Calculated properties

ZrReSe₄, isolated sheet, in the unit cell of MoReSe₄ / DFT (PBE) / calculated band gap 0.0 eV